Calculated properties

CH3 adsorbed on the Mo(321) surface precovered with 5.4 × 10^14 C atoms/cm², cell cross-section 1.11 nm^2 / rev-vdW-DF2 (remark: this method missed its lab check on clean surfaces; the surface itself rearranges; the layer rearranges into a lower form than its reference) / adsorption energy ΔE_ads (exothermic negative): -3.09 eV / ΔE_ads relative to the clean surface (positive = weaker adsorption): -0.27 eV